Sc4InN5 (R-3m), Ca substituting for Sc (site 2 of 2), 25% Ca
functional: DFT-LDA
unit cell dimension a: 3.208 Å
length of lattice vector c: 39.61 Å
average of the 6 shortest interatomic distances from the doping site: 2.413 Å
volume change per atom: 5.170 %

AlIn2GaP4 (P-42m)
functional: DFT (PBEsol)
enthalpy of formation: -0.33 eV per atom

GeSi5 (Imm2)
functional: DFT (PBEsol)
average volume per atom: 20.4 Å³/atom

Pb2SeTe (R-3m), neutral Pb vacancy, 28-atom cell, from the pure elements
functional: MACE-MPA-0 (machine-learned potential)
E_form: 1.53 eV

ordered PdGe₀.₂₅Si₀.₇₅ (Pm), ε_biaxial = -3%, strain plane (010) in the ordered-cell basis
functional: LAK
density of states within about 0.4 eV of the Fermi energy: 0.251 states/eV per atom

TaTiSi₄ (F222), Sc at the Ta position (Sc_{Ta}), x_Sc = 16.7%
functional: DFT (PBEsol)
density of states within about 0.4 eV of the Fermi energy: 0.273 states/eV per atom

cubic boron monophosphide(110), 20.8 Å thick
functional: DFT (PBEsol)
surface energy γ: 2.21 J m-2

SiSn (Cm), Bi substituting for Si (site 3 of 5), 1 in 15
functional: DFT (PBEsol)
density of states within about 0.4 eV of the Fermi energy: 0.197 states/eV per atom

Al₄Li₅(101̄0) (P3̄m1), 3.8 Å thick
functional: DFT (PBE)
density of states within about 0.2 eV of the Fermi energy: 0.363 states/eV per atom

alpha-ditantalum carbide(101̄0), 5.4 Å thick
functional: DFT (PBE)
surface energy γ: 3.51 J m-2

Sn₈AuNi (C222)
functional: DFT (PBE)
density of states within about 0.2 eV of the Fermi energy: 0.424 states/eV per atom

MnAs (manganese monoarsenide) (Pnma), (001) facet, 6.0 Å thick
functional: AM05
remark: doubtful: it includes the strain energy of another functional's geometry
surface energy γ: 1.58 J m-2

HfSiO₄ (hafnium(IV) silicate) (Cmmm), (010) facet, 16.4 Å thick
functional: r2SCAN meta-GGA
IP: 7.32 eV

ordered PbHf₀.₅Ti₀.₅O₃ (P4/mmm)
functional: DFT (PBEsol)
average volume per atom: 13.0 Å³/atom

SnHf₂S₃Se₃ (Cm)
functional: PBE0@PBE
computed band gap: 1.71 eV

ordered InSb₀.₅As₀.₅ (P4̄m2)
functional: r2SCAN+D3(BJ)
remark: doubtful: it includes the strain energy of another functional's geometry
InSb–InAs mixing energy (F4̄3m endmembers as reference): 24.34 meV/atom

Cs2SnBr2ClI3 (Fmm2)
functional: DFT (PBE)
average distance from Br to the nearest atom: 2.675 Å

Cu₃Co (C2/c)
functional: MACE-MPA-0 (machine-learned potential)
enthalpy of formation: 0.12 eV per atom

ordered Ga₀.₅Al₀.₅P, (112̄0) surface slab, ~8 Å thick ({110} of the parent cubic lattice), outermost P replaced by N
functional: vdW-DF
IP: 4.96 eV

AlCuNi(010) (Cm), 5.5 Å thick
functional: DFT (PBE)
density of states within about 0.2 eV of the Fermi energy: 0.533 states/eV per atom

ordered Cs₂Sb₁.₅P₁.₅ (Cm)
functional: PET-OMat-S (machine-learned potential)
VRH shear modulus G: 4.44 GPa
VRH Young's modulus: 11.35 GPa
ν_VRH: 0.279
polycrystalline longitudinal elastic wave velocity v_l: 1.999 km s⁻¹
transverse sound velocity v_t of the polycrystalline aggregate: 1.106 km s⁻¹
Θ_D (elastic): 102.9 K

VCl₃ (vanadium trichloride) (R3̄), isolated sheet, 2-layer-thick film
functional: DFT-LDA
electron work function: 5.81 eV

wurtzite gallium mononitride(101̄0), 11.0 Å thick
functional: DFT (PBEsol)
IP: 5.74 eV
experiment: GaN (P63mc): ionisation energy = 7.5 eV (p-type; sum of electron affinity and band gap)

AuNiPdSn (P3m1), (11-20) surface, 4.0 Å film
functional: WC
electron work function: 4.69 eV